At the HSE06 on r2SCAN geometries level, an In atom (bonded to 5 O at 2.04 to 2.27 Å) in low-density amorphous InGaZnO4 (4.75 g/cm³) (quenched structure 4, no defects) (remark: such values missed their lab check, which had only other elements; a learned potential made the glass) shows a quadrupole coupling C_Q of ¹¹⁵In of 256 MHz.